Calculated properties

When BiSb<sub>3</sub>O<sub>2</sub>S<sub>4</sub> (Cm) is calculated with WC (remark: doubtful), the directionally averaged hole effective mass (harmonic mean) is 0.768 mₑ. When In<sub>3</sub>AlZn<sub>4</sub>N<sub>4</sub>O<sub>4</sub> (P1) is calculated with DFT-r2SCAN, the directionally averaged hole effective mass (harmonic mean) is 0.506 mₑ, the median optical transition energy E<sub>med</sub> is 6.503 eV and the mixing energy relative to ZnAlNO and ZnInNO in the Pca21 structure is 14.90 meV atom⁻¹.